Calculated properties

- cyclo[CH(SiI3)CHCHCHCH] adsorbed on Si-terminated C49-TiSi2(021) (axes a < c < b): RPBE//rev-vdW-DF2 (remark: the same calculation in rev-vdW-DF2 missed its lab check) chemisorption or physisorption energy (negative if bound) 0.29 eV, formation energy relative to HI(g), SiH$_4$(g), CH$_4$(g) and H$_2$(g) 5.17 eV
- clean TiN(100), reaction [C5H7O2]* + Hf(NMe2)4 → NMe2* + [C5H7O2]Hf(NMe2)3* (Hf(NMe2)4 = tetrakis(dimethylamido)hafnium) at a full inhibitor layer of acetylacetone (enol) (bound by Hacac → C5H7O2* + ½ H2; 3.4 per nm²), less one molecule per cell,, 1.78 nm² periodic slab, gas held at 10 Pa: transition-state theory on rev-vdW-DF2//r2SCAN+rVV10 (remark: not checked against measurements; other bonds change too; with estimated vibrations) log10(k_−1/s⁻¹) for the reverse step at 250 °C 1.7
- gaseous PbH, name: lead monohydride: binary-encounter-Bethe (BEB) theory on Hartree-Fock orbitals with an ωB97M-V threshold (remark: not checked against measurements; too low, as an outer core shell is left out) σ$_{ion}$ (total, electron impact, 50 eV) 5.75 Å², σ$_{ion}$ (total, electron impact, 70 eV) 5.35 Å², σ$_{ion}$ (total, electron impact, 100 eV) 4.67 Å², σ$_{ion}$ (total, electron impact, 200 eV) 3.20 Å², σ$_{ion}$ (total, electron impact, 500 eV) 1.68 Å², σ$_{ion}$ (total, electron impact, 1000 eV) 0.972 Å²
- RuTi intermetallic (space group Pm-3m), tungsten diffusion via vacancies, Ru-site substitutional–vacancy pair, vacancy also on the Ru site: DFT (r2SCAN) (remark: not checked against measurements; an upper bound; activation energies built on it missed their lab check) migration barrier in all three dimensions 4.23 eV, maximum saddle-point energy of the dopant-moving jumps, with the lowest dopant–vacancy pair as zero 3.77 eV
- amorphous indium gallium zinc oxide with an atomic ratio of In:Ga:Zn = 4:1:1, O atom (bonded to 3 In and 1 Zn; 3.51 Å from the defect) at interstitial H (charge +1; as a hydroxyl; nearest metals Zn at 2.2 Å, Zn at 2.3 Å, In at 2.7 Å, In at 2.7 Å and In at 2.8 Å): DFT (r2SCAN) (remark: such values missed their lab check; a learned potential made the glass; includes a lasting rearrangement of the glass) ¹⁷O quadrupole coupling constant (C_Q) 2.60 MHz, quadrupolar asymmetry parameter η$_Q$ 0.71
- the gas-phase reaction CH3CH2I → C2H5 + I: rev-vdW-DF2//PBE0-D3(BJ) Δ$_r$H(298 K) 233.1 kJ mol⁻¹
- bare Ru(0001), MoCl5 adsorbed on a full inhibitor layer of butanal (bound by butanal → C4H7O* + ½ H2; 3.8 per nm²), less one molecule per cell,, 1.57 nm² cell: transition-state theory on rev-vdW-DF2//r2SCAN+rVV10 (remark: not checked against measurements; the inhibitors move aside, over an unknown barrier; with estimated vibrations) Arrhenius E$_a$ for molecular desorption at 400 °C 3.55 eV, decadic logarithm of the molecular desorption rate constant in s⁻¹ at 250 °C -15.6, decadic logarithm of the molecular desorption rate constant in s⁻¹ at 400 °C -8.0, decadic logarithm of the molecular desorption rate constant in s⁻¹ at 550 °C -3.1
- gaseous pentakis(dimethylamido)tantalum (Ta(NMe2)5), N atom (bonded to 2 C and Ta; N-C 1.45 Å, N-Ta 1.98 Å), free gas-phase molecule: RPBE ΔSCF on r2SCAN+rVV10 geometries (remark: its lab check passed, but lacked some of these elements) N 1s BE (vs. E$_{vac}$, one-point calibration to experiment) 403.24 eV, ΔBE(N 1s) vs. gas-phase NH$_3$ (reference N bonded to 3 H) -2.28 eV
- amorphous indium gallium zinc oxide with an atomic ratio of In:Ga:Zn = 5:1:3, In atom (bonded to 6 O at 2.06 to 2.37 Å), defect-free quenched configuration #3: HSE06 on r2SCAN geometries (remark: such values missed their lab check, which had only other elements; a learned potential made the glass) ¹¹⁵In NMR quadrupolar coupling parameter C_Q 254 MHz
- Si0.5Ge0.5(100), with OH on each dimer's Si and H on its Ge, on alternate sides of the row, band of the O-H stretch of OH bonded to Si (4 modes per cell), 1.2 nm² surface cell: rev-vdW-DF2 (remark: one random arrangement of the alloy) harmonic freq. (intensity-weighted avg.) 3666 cm-1
- ruthenium monosilicide (space group Pm-3m), sulfur trapped by the silicon vacancy, S coordination: 8 Ru + 5 Si, incl. E$_f$ of the Si vacancy, μ_S from S$_2$(g), μ_Si from elemental Si: PBEsol on rescaled r2SCAN geometries (remark: not checked against measurements) solution energy E$_{sol}$ excluding zero-point energy 1.49 eV, energy of dissolution (r2SCAN ZPVE included) 1.51 eV
- HfZrO4 (space group Pc), N on O's site next to a vacancy of O, polar orthorhombic phase, Hf and Zr in alternate (001) planes, charge -1, on the O site with 2 Hf at 2.12 to 2.24 Å and 2 Zr at 2.15 to 2.26 Å and the O site with 2 Hf at 2.13 to 2.25 Å and 2 Zr at 2.13 to 2.26 Å, atom: Hf with 5 O at 2.07 to 2.23 Å and 1 N at 2.13 Å, 2.1 Å from the defect: PBEsol ΔSCF on r2SCAN geometries (remark: such values missed their lab check, which had only other elements; the frozen core may make Hf's shifts 10 to 20% too large) Hf 4f XPS chemical shift relative to the defect-free host -0.88 eV